Calculated properties

r²SCAN on r²SCAN+rVV10 geometries run on C2/m β-Ga₂O₃ as a free-standing (100) film of 6 cation layers, indexed on a 12.2 × 3.0 × 5.8 Å cell, 2×1 cell, bare, doped with 1 Sn for Ga and 1 N for O per 35 Å² cell, dopants in the outermost cation layer (remark: not checked against measurements) finished: solution energy (taking up rutile SnO2 and NH3 and giving off β-Ga2O3 and H2O) = 1.985 eV per Sn, doping-induced shift of the dopant-side vacuum level relative to the far-side vacuum level = 0.10 eV